formula  system  functional  remark  result
amorphous ternary oxide containing indium and zinc in a mole ratio of 1 to 2  O atom (bonded to 2 In and 1 Zn; 3.52 Å from the defect) at interstitial H (charge -1; as a hydroxyl; nearest metals Zn at 2.5 Å, Zn at 2.5 Å, In at 2.5 Å, Zn at 2.6 Å and Zn at 2.8 Å)  r2SCAN  such values missed their lab check; a learned potential made the glass; metals trap two of the electrons, and in HSE06 such forms are almost never as stable as charge +1  ¹⁷O QCC (C_Q) 4.50 MHz; quadrupole asymmetry parameter η 0.32
amorphous oxide with a metal composition of In:Ga:Zn = 2:2:1  Zn atom (bonded to 4 O; 3.67 Å from the defect) at interstitial H (charge -1; as H on metal; nearest metals Zn at 1.6 Å, In at 2.3 Å, In at 2.6 Å, Ga at 3.4 Å and In at 3.6 Å)  r2SCAN  not checked against measurements; a learned potential made the glass; usually not the lowest form at this charge; without the cell's charged background, about 0.2 eV higher per unit of positive charge; with the core hole its sign may differ  Zn 1s binding energy shift in the initial-state approximation, relative to the Zn mean in the pristine film 0.11 eV; change in the atom's initial-state Zn 1s binding energy on introducing the defect 0.01 eV
CH<sub>2</sub>C(CH<sub>2</sub>)CH<sub>2</sub>O* → CH<sub>2</sub>C(CH<sub>2</sub>)CHO* + H* on Ru(10-11)  -  harmonic transition-state theory on r2SCAN+rVV10//rev-vdW-DF2  the same calculation in rev-vdW-DF2 missed its lab check on barriers; the saddle is mainly another motion than the bond's breaking  log10 k<sub>f</sub>(200 °C) in s⁻¹ 8.6; log10 k<sub>f</sub>(300 °C) in s⁻¹ 9.3; log10 k<sub>f</sub>(400 °C) in s⁻¹ 9.8; log10 of the site-normalized backward rate constant in s⁻¹ at unit coverages, 300 °C 2.4
first transition state (TS1) for HF<sub>2</sub>⁻ attack on Si(GeH<sub>3</sub>)(OH)<sub>2</sub>-GeH<sub>3</sub> (a cluster representing SiGe) leading to Si–Ge bond rupture in water  3 further explicit waters, etchant at 1 mol/L, associative path; at this point: Si-F forms  B3LYP-D4/C-PCM  -  distance between the central Si and the leaving Ge 2.388 angstrom; magnitude of the imaginary frequency ν‡ 101 cm^-1; Si-F distance (forming bond) 2.372 angstrom; forming bond–leaving group bond angle 80 °